At the r²SCAN level, orthorhombic Ca2Cu3Si5 (Ibam) shows a minimum Cu–Si interatomic distance of 2.35 Å and a minimum Ca–Si interatomic distance of 2.99 Å.

At the r²SCAN level, Mn2PtGa (P4/mmm) shows a minimum Mn–Ga interatomic distance of 2.74 Å and a minimum Mn–Pt interatomic distance of 2.74 Å.

According to r²SCAN, monoclinic PbUV2O9 (P2_1/c) has a minimum V–O interatomic distance of 1.65 Å, a minimum U–O interatomic distance of 1.79 Å and a minimum Pb–O interatomic distance of 2.40 Å.

At the r²SCAN level, tetragonal Fr3MoH8 (I-42m) shows a minimum Mo–H interatomic distance of 1.75 Å and a minimum Fr–H interatomic distance of 3.03 Å.

At the r2SCAN+U+rVV10 level, monoclinic RbKMn2Br6 (C2/c) shows a minimum Mn–Br interatomic distance of 2.46 Å, a minimum K–Br interatomic distance of 3.14 Å and a minimum Rb–Br interatomic distance of 3.45 Å.

At the r²SCAN level, MgCoSn4 (I4/mcm) shows a minimum Co–Sn interatomic distance of 2.81 Å and a minimum Mg–Co interatomic distance of 2.93 Å.

At the r²SCAN level, tetragonal YScRh2 (P4/mmm) shows a minimum Sc–Rh interatomic distance of 2.87 Å and a minimum Y–Rh interatomic distance of 2.87 Å.

According to r²SCAN, monoclinic Pa2Am4O11 (C2) has a minimum Pa–O interatomic distance of 2.22 Å and a minimum Am–O interatomic distance of 2.32 Å.

According to r2SCAN+rVV10, cubic PtZr6Br15 (Im-3m) has a minimum Pt–Zr interatomic distance of 2.62 Å and a minimum Zr–Br interatomic distance of 2.70 Å.

According to r²SCAN, orthorhombic Au5ZnIn (Cmcm) has a minimum Au–Zn interatomic distance of 2.64 Å and a minimum Au–In interatomic distance of 2.72 Å.

According to r²SCAN, triclinic Pd2OF2 (P1) has a minimum Pd–O interatomic distance of 1.94 Å and a minimum Pd–F interatomic distance of 1.95 Å.

At the r²SCAN level, Tm2Ru2O7 (Fd-3m) shows a minimum Ru–O interatomic distance of 1.99 Å and a minimum Tm–O interatomic distance of 2.18 Å.

According to r²SCAN, monoclinic Ra2LaNbO6 (C2/m) has a minimum Nb–O interatomic distance of 2.01 Å, a minimum La–O interatomic distance of 2.39 Å and a minimum Ra–O interatomic distance of 2.86 Å.

According to r²SCAN, monoclinic CdScF5 (C2/c) has a minimum Sc–F interatomic distance of 1.98 Å and a minimum Cd–F interatomic distance of 2.14 Å.

At the r²SCAN level, La12AlSi5 (Immm) shows a d_NN(Si–Si) of 2.37 Å, a minimum La–Si interatomic distance of 3.07 Å and a minimum La–Al interatomic distance of 3.44 Å.

According to r²SCAN, RbMo2PoO8 (C2/c) has a minimum Mo–O interatomic distance of 1.73 Å, a minimum Po–O interatomic distance of 2.17 Å and a minimum Rb–O interatomic distance of 2.81 Å.

According to r²SCAN, tetragonal Y2Ir4AlGe3 (P-4m2) has a minimum Ir–Ge interatomic distance of 2.41 Å, a minimum Ir–Al interatomic distance of 2.50 Å and a minimum Y–Ge interatomic distance of 3.16 Å.

According to r²SCAN, tetragonal GeO2 (I-4m2) has a minimum Ge–O interatomic distance of 1.74 Å.

At the r2SCAN+rVV10 level, triclinic C14H38N8NiO12 (P-1) shows a minimum H–O interatomic distance of 0.97 Å, a minimum N–H interatomic distance of 1.02 Å, a minimum H–C interatomic distance of 1.09 Å, a minimum N–C interatomic distance of 1.16 Å, a minimum C–O interatomic distance of 1.22 Å and a minimum N–O interatomic distance of 1.28 Å.

According to r2SCAN+rVV10, monoclinic U2Se3S (C2/m) has a minimum U–S interatomic distance of 2.73 Å and a minimum U–Se interatomic distance of 2.85 Å.

At the r²SCAN level, orthorhombic Mg6RhPd5 (Cmmm) shows a minimum Mg–Rh interatomic distance of 2.69 Å and a minimum Mg–Pd interatomic distance of 2.71 Å.

At the r²SCAN level, orthorhombic BaIn2GaGe (Imm2) shows a minimum In–Ge interatomic distance of 2.71 Å, a minimum Ga–Ge interatomic distance of 2.83 Å and a minimum Ba–Ga interatomic distance of 3.51 Å.

At the r²SCAN level, CaAg2Ga4 (C2/m) shows a d_NN(Ga–Ga) of 2.59 Å, a minimum Ag–Ga interatomic distance of 2.66 Å and a minimum Ca–Ga interatomic distance of 3.12 Å.

At the r²SCAN level, Ni9SnSi2 (P4/mmm) shows a minimum Ni–Si interatomic distance of 2.42 Å, a d_NN(Ni–Ni) of 2.43 Å and a minimum Ni–Sn interatomic distance of 2.51 Å.